Computed values

According to r2SCAN+rVV10 on rescaled PBEsol geometries, a (3 7 5)-oriented surface of NiSi₂ (nickel disilicide) (CaF2 type, unreconstructed, vicinal of (111), intact Si-Ni-Si terrace layer, 2nd lowest-energy edge (PBEsol, midpoint μ), min. CN = 5 at Si, stoichiometric) (remark: not checked against measurements) has a surface energy of 1.57 J/m².
At the r2SCAN+rVV10 level, a freestanding (001)-oriented antipolar Pbca HfO₂ thin film with a thickness of 6 cation layers (indexed using lattice parameters 10.0, 5.2 and 5.0 Å, applied biaxial strain of -3%, nothing adsorbed) (remark: not checked against measurements; it may have no barrier to the lower form; only metastable) shows a surface energy (mean of both faces, relative to the equally strained crystal) of 2.25 J/m², an energy relative to the bulk monoclinic (P21/c) phase without strain of 696.8 meV per cation, an energy above the lowest structure found for this film of 30 meV per cation and a magnitude of the difference between its faces' vacuum levels of 0.00 eV.
At the LDA on r2SCAN+rVV10 geometries level, an isolated slab of 6 cation layers cleaved from bulk brookite TiO₂ parallel to (010) (Miller indices referred to a 9.2 × 5.4 × 5.1 Å cell, 2 HF adsorbed per 47 Å² surface cell on each side) (remark: not checked against measurements) shows a surface energy (mean of both faces, relative to the crystal and free HF at 0 K) of 0.03 J/m² and an energy change from the bare film (per HF taken up, negative if favorable) of -1.708 eV.
At the r2SCAN+rVV10 level, a free-standing Hf₀.₅Zr₀.₅O₂ slab (parent phase: tetragonal P42/nmc, orientation: (001), cation layers: 8) (orientation referred to a 3.6 Å × 3.6 Å × 5.2 Å cell, cation planes alternately Hf and Zr, 2 surface O per 26 Å² on each face replaced with 2 F apiece) (remark: not checked against measurements; it may have no barrier to the lower form; only metastable) shows a surface energy (mean of both faces, relative to the crystal and free HF and H2O at 0 K) of -0.86 J/m², an energy relative to the bulk monoclinic (P21/c) phase and free HF and H2O at 0 K of -78.3 meV per cation, an energy change from the bare film (per O replaced by 2 F, taking up HF and giving off H2O, negative if favorable) of -2.055 eV, an energy above the lowest structure found for this film of 82 meV per cation, a magnitude of the difference between its faces' vacuum levels of 0.04 eV and a change in ionisation energy from the bare film (from the bulk band edge, mean of both faces) of 0.53 eV.